Computed values

non-crystalline Al2O3 with 7.2 surface OH groups per square nanometer, reaction O-[C4H12NSi]* + HfCl4 → O-HfCl3* + [C4H12NSi]Cl at a full inhibitor layer of bis(dimethylamino)dimethylsilane (bound by SiMe2(NMe2)2 + H* → SiC4H12N* + C2H7N; 1.8 per nm²), 1.11 nm² supercell; r2SCAN+rVV10 (remark: an unconfirmed saddle; one patch of a glass that a learned potential made; the slab has a lower form); reacting Si–Cl bond distance at the saddle point 2.17 Å; reacting Hf–O bond distance at the saddle point 2.47 Å; reacting Si–O bond distance at the saddle point 2.21 Å; reacting Hf–Cl bond distance at the saddle point 2.67 Å
OH-covered Cu2O(100) (5.6 bridging OH per nm²), a model for native Cu oxide, reaction O-[C4H12NSi]* + MoCl5 → O-MoCl4* + [C4H12NSi]Cl at a full inhibitor layer of bis(dimethylamino)dimethylsilane (bound by SiMe2(NMe2)2 + H* → SiC4H12N* + C2H7N; 1.4 per nm²), 1.43 nm² supercell; r2SCAN+rVV10; reacting Si–Cl bond distance at the saddle point 2.30 Å; reacting Mo–O bond distance at the saddle point 2.09 Å; reacting Si–O bond distance at the saddle point 2.08 Å; reacting Mo–Cl bond distance at the saddle point 2.43 Å
β-Si3N4(0001) with surface group densities of 6.0 nm⁻² (OH) and 6.0 nm⁻² (NH), reaction O-[C3H9Si]* + HfCl4 → O-HfCl3* + [C3H9Si]Cl at a full inhibitor layer of (dimethylamino)trimethylsilane (bound by SiMe3(NMe2) + H* → SiC3H9* + C2H7N; 2.0 per nm²), less one molecule per cell,, 1.50 nm² supercell; r2SCAN+rVV10 (remark: the slab has a lower form); reacting Si–Cl bond distance at the saddle point 2.50 Å; reacting Hf–O bond distance at the saddle point 2.18 Å; reacting Si–O bond distance at the saddle point 2.26 Å; reacting Hf–Cl bond distance at the saddle point 2.60 Å
non-crystalline SiO2 with 4.1 surface OH groups per square nanometer, reaction O-[C3H9Si]* + HfCl4 → O-HfCl3* + [C3H9Si]Cl at a full inhibitor layer of (dimethylamino)trimethylsilane (bound by SiMe3(NMe2) + H* → SiC3H9* + C2H7N; 2.8 per nm²), less one molecule per cell,, 1.45 nm² supercell; r2SCAN+rVV10 (remark: one patch of a glass that a learned potential made; the slab has a lower form); reacting Si–Cl bond distance at the saddle point 2.72 Å; reacting Hf–O bond distance at the saddle point 2.15 Å; reacting Si–O bond distance at the saddle point 2.20 Å; reacting Hf–Cl bond distance at the saddle point 2.44 Å